- Pd3S8V2 [P-3m1], sheet, 2L: r2SCAN+D3(BJ) ionization potential 6.91 eV
- S10Sn2Ti2Zr, sheet: GGA-PBEsol ionization potential 6.36 eV
- NaAlI4 [I-4], (100) surface, 10.7 Å film: HSE06 ionization potential 7.19 eV
- AsGaO4 [C222_1], (110) slab, film 10.0 angstroms in thickness: PBEsol+D3(BJ) ionization potential 7.92 eV